Formula & Symmetry & System & Functional & Remark & Result \\
\hline
La3Au3Bi3As & R3c & - & HSE06 & - & magnetization M 0.00 μB per atom \\
CuH$_{6}$Li$_{2}$Ni & Fm$\bar{3}$m & spin-orbit: if heavy & isotropic Eliashberg theory in r²SCAN & - & superconducting T$_{c}$ within the isotropic approximation to Eliashberg theory 5.0 K \\
AlAs$_{2}$GaGeSi & P6$_{3}$mc & - & HSE06 & - & minimum vertical separation between the two lowest conduction bands near the CBM (HSE06, up to 5 eV) 0.00 eV; HSE06 limited electron DOS mass 2.17 m₀ \\
AgDySe$_{2}$ & I4$_{1}$md & - & r²SCAN+rVV10 & - & heat of formation -1.40 eV/atom \\
FeTiTe & F-43m & - & HSE06 & - & calculated E$_{g}$ 2.03 eV \\
Pt2Si & P-62m & - & r2SCAN & - & avg. imaginary dielectric constant from band-to-band transitions (800–2500 nm) 13.7; average 700–1350 nm optical absorption per particle volume for a small spherical nanoparticle in water 3.3 μm² per μm³; average 400–700 nm optical absorption per particle volume for a small spherical nanoparticle in water 12.3 μm² per μm³ \\
TbB3O6 & Ibam & - & r2SCAN & 4f moments left out & magnetization M 0.00 μB per atom \\
NaBiSnB12C7N12H16 & P1 & - & r²SCAN+rVV10 & - & magnetization M 0.00 μB per atom \\
CCo$_{2}$I$_{3}$N$_{4}$Ti$_{10}$ & P$\bar{4}$m2 & - & r2SCAN & - & volume per atom 17.8 Å^3/atom \\
rhombohedral LiIrSe2 & R-3m & - & r²SCAN+rVV10 & - & incompressibility 66 GPa \\
Na2(CO2)(C2O4) & C2/c & temperature: 300 & Boltzmann equation in r²SCAN & - & mean relative phonon linewidth at 300 K (BTE, r2SCAN) 61.39 % \\
Ba$_{8}$O$_{24}$Sb$_{5}$Sc$_{3}$ & Pm$\bar{3}$m & gap: G0W0 & the Bethe-Salpeter equation (on r²SCAN's bands) & - & lowest singlet exciton binding energy from the Bethe–Salpeter equation 0.314 eV; total oscillator strength of the first bright excitonic transition 1.07 per nm³; polarization-maximized oscillator strength of the lowest bright excitonic transition 1.1 per nm³ \\
triclinic AlHg$_{4}$Tl$_{2}$Cl$_{9}$ & P1 & - & HSEsol & - & electronic dielectric constant 3.45; lowest Γ-point optical vibrational wavenumber 13 1/cm; highest optical phonon frequency for q → 0 including the nonanalytic term 523 1/cm \\
Be$_{4}$Se$_{5}$Zn & I$\bar{4}$m2 & temperature: 300, grain: 20 & r2SCAN & - & phonon thermal conductivity κ$_{ph}$ in the direction where it is highest, from the Boltzmann equation with r2SCAN at 300 K 34.48 W/m-K; r2SCAN-BTE orientationally averaged lattice thermal conductivity at 300 K in the isotopically pure limit 33.96 W/m-K; proportion of heat-carrying phonon scattering due to four-phonon interactions in an r2SCAN BTE calculation at 300 K 6.9 %; Λ at κ$_{cum}$/κ$_{L}$ = 0.5 (r2SCAN phonon BTE, 300 K) 99.6 nm; r2SCAN-BTE κ$_{l}$ ∥ a at 300 K 34.48 W/m-K; κ$_{lat}$,b (300 K, BTE, r2SCAN) 34.48 W/m-K \\
CoTe$_{3}$ & Pnnm & (1 0 2) face, non-spin-polarized & r²SCAN+rVV10 & - & workfunction 4.90 eV \\
Au$_{5}$CdSi & P4/mmm & - & r2SCAN & - & spin polarization P of the electric current (P < 0 for minority spin) 0.00 %; lowest intraband plasma frequency over all polarization directions 7.18 eV; ħω_p (largest principal component) 7.31 eV; ρλ product 10.7 10⁻¹⁶ Ω m²; resistivity times electron mean free path along the axis where the product is smallest 10.7 10⁻¹⁶ Ω m²; resistivity–mean free path product along the least favorable axis 10.9 10⁻¹⁶ Ω m² \\